Computed values

Formula	Symmetry	Case	Method	Remark	Result
Sb interstitial in a-Si$_{3}$N$_{4}$	-	averaged over the lowest-energy site in each cell	DD-PBE0 on r²SCAN geometries	not checked against measurements; a learned potential made the glass; the guest binds to a flaw of the glass in some cells; charge or spin leaves the guest in some cells	trap level E$_{t}$ − E$_{v}$ (0/−) 2.71 eV
β-Ga$_{2}$O$_{3}$	-	substitutional zinc impurity at the gallium site neighboring a substitutional fluorine impurity at the oxygen site, charge-state-specific ground-state geometry	HSEsol	not checked against measurements	relaxation volume ΔV$_{rel}$ of the 0 charge state 2.8 Å^3; dE_f/dε for biaxial strain in the (001) plane, tension positive, q = 0 -47 meV/%; slope of defect formation energy vs. axial tensile strain, uniaxial stress in the [100] direction, q = 0 -2 meV/%
GaSb	F$\bar{4}$3m	F_i at the 30° Sb-core Shockley partial, Burgers vector 1/6⟨112⟩, line along ⟨110⟩, glide plane (111), core structure: glide set, with its core atoms paired along the line, one defect per 17.3 Å of line	HSE06 on r²SCAN geometries	the same calculation in r2SCAN missed its lab check in Si; includes the potential of a charged line, which depends on the cell; an electronic state is unsure	defect–dislocation interaction energy, attraction counted as positive, Fermi energy 0.1 eV above the valence band edge 0.76 eV; defect–dislocation interaction energy, attraction counted as positive, Fermi energy 0.65 eV above the valence band edge 0.84 eV
*SiBr$_{4}$ → *SiBr$_{3}$ + *Br over Mo(111)	-	-	r²SCAN+rVV10//rev-vdW-DF2	the same calculation in rev-vdW-DF2 missed its lab check; it probably has a faster way to split; no saddle, as the path falls straight to the products; a reactant or product has no intact minimum; further bonds break past the saddle	energy of the highest point on the proposed path relative to the gas-phase reactant -0.68 eV
zincblende GaAs	F$\bar{4}$3m	vacancy on the arsenic sublattice neighboring a substitutional silicon impurity at the arsenic site, charge +2, Cs symmetry, local vibrational mode: the highest of 3, mainly a stretch of Ga-Si	RPBE at r²SCAN's lattice	-	harmonic wavenumber for a supercell of 64 lattice sites with single-k-point sampling 424 cm⁻¹
reaction Ru(PhEt)(chd)* → Ru(cyclo[C(CH2CH2)CHCHCHCHCH])(chd)* + H* on Ru(10-15) precovered with 5.9 CO per nm²	-	1.69 nm² cell, PhEt: ethylbenzene, chd: 1,3-cyclohexadiene	rev-vdW-DF2	this method missed its lab check on clean surfaces' barriers; a bond is so stretched that an adsorbate may be little more than its pieces; an adsorbate's ring lies on the surface, and has nearly left its metal	energy barrier for the surface reaction from the adsorbed initial state 0.82 eV
BaZrO3	Pm-3m	(100) surface, cubic perovskite structure, 16.8 Å slab, relaxed in the 1×1 cell, cut between atomic planes 2.10 Å apart, with Zr and O outermost on one side and Ba and O on the other, on the side cut with Zr and O outermost, for the Zr atom 0.03 Å below the outermost atom	r2SCAN	may depend on the slab's thickness	atomic displacement along the outward surface normal from the bulk-truncated position -0.12 Å; lateral atomic relaxation from the bulk-truncated position 0.00 Å; net Bader charge 2.60 e; d$_{min}$(Zr-O) 1.979 Å
HfZrO4	Pc	Sc on Hf's site next to a vacancy of O, polar orthorhombic phase, Hf and Zr in alternate (001) planes, charge +2, spin 1/2, on the O site with 2 Hf and 1 Zr at a mean 2.11 Å, about C1 symmetry, nucleus: O with 2 Zr at 2.17 to 2.27 Å and 1 Sc at 2.24 Å, with the most spin	HSE06	-	p-projected spin magnetization within the atom's PAW sphere 0.657 electrons
B1-phase GaN with Zn occupying 16.7% and Ge occupying 16.7% of cation sites	-	zero stress, one Ga$_{32}$Zn$_{8}$Ge$_{8}$N$_{48}$ special quasirandom structure (SQS)	PBEsol	the same calculation in HSE06 missed its lab check	calculated energy gap (counting any defect levels) 0.08 eV
amorphous oxide of In and Ga in the atomic ratio 1:2	-	Ga atom (bonded to 4 O; 3.85 Å from the defect) at an O vacancy (charge +2; the missing O was bonded to 3 In and 1 Ga; nearest metals Ga at 2.3 Å, In at 2.3 Å, In at 2.4 Å, In at 2.7 Å and Ga at 2.9 Å)	HSE06 on r²SCAN geometries	such values missed their lab check; a learned potential made the glass	⁷¹Ga C_Q -27.5 MHz
zinc-doped SiGe (F-43m) with a dopant concentration of 7.3×10²⁰ atoms/cm³ (3.12% of the silicon replaced)	-	ordered alloy, neutral dopants in a periodic supercell, undoped r2SCAN lattice parameters, without SOC	LAK on r²SCAN geometries	not checked against measurements; the band is ill-defined at some k-points; the Fermi level is uncertain	valence band maximum relative to the Fermi level 0.371 eV; E$_{C}$ − E$_{F}$ 1.276 eV
atomic I adsorbed on Rh(111) precovered with 3.0 PF3 per nm²	-	1.01 nm² cell	optB88-vdW//rev-vdW-DF2	the same calculation in rev-vdW-DF2 missed its lab check on clean surfaces	energy of adsorption (negative = exothermic) -3.31 eV; change in E$_{ads}$ with respect to the pristine surface (positive = less strongly bound) 0.00 eV
antiferrodistortive SrTiO$_{3}$	-	substitutional iridium impurity at the titanium site, overall spin moment 3 μB when the defect charge is +2, 2 μB when it is +1	r2SCAN	depends on the cell's size; may include a distortion of the host itself	mass-weighted displacement ΔQ between charge states +2 and +1 1.59 amu^½ Å; largest atomic displacement between the +2 and +1 charge states 0.07 Å
bulk diffusion of Mg in Cu	-	-	r2SCAN	this method missed its lab check	diffusion barrier of the Mg_CuV_Cu pair 0.77 eV
Mo$_{2}$N	I4$_{1}$/amd	magnesium hopping between interstitial positions	r2SCAN	not checked against measurements; the host's order may not be its lowest; the perfect host can distort, which makes this less sure; the ideal crystal is unstable in this method; a lower path may be missing	3D migration barrier 0.64 eV; dissolution energy of Mg at the rate-limiting saddle point (reference: bulk magnesium) 6.40 eV
wurtzite GaN	P6$_{3}$mc	native nitrogen interstitial neighboring a substitutional scandium impurity at the gallium site, charge +1, spin 1, about Cs symmetry, nucleus: N with 4 Ga at 1.90 to 1.96 Å, 2.82 Å from the atom with the most spin, mean of 2 alike	r²SCAN on HSE06 geometries	the sign means little, as η is near 1	quadrupolar coupling constant C$_{Q}$ for nitrogen-14 -0.57 MHz